the gas-phase dissociative ionization e⁻ + HfCpF → HfCp + F⁺ + 2 e⁻ was studied in CCSD(T)//ωB97X-D3(BJ) (remark: not checked against measurements; spin-contaminated), where its thermochemical reaction threshold ΔE(0 K) equals 24.12 eV.

the gas-phase dissociation GeMeCl⁺ → GeCl + CH3⁺ was studied in ωB97M-V//ωB97X-D3(BJ) (remark: not checked against measurements), where its ΔE_diss(0 K) equals 3.67 eV.